formula; space group; theory; elastic constant (C46) [GPa]
Hg2SO4 (dimercury sulfate); P2/c, no. 13; r2SCAN+rVV10; 1.4